First-principles data

Zr2HfSe6 [P-3m1] by r2SCAN -> average volume per atom 23.6 A^3/atom
TiTa6 [R-3], +2.25% biaxial strain in the (0001) plane by PET-OMat-S (machine-learned potential) -> average volume per atom 18.4 A^3/atom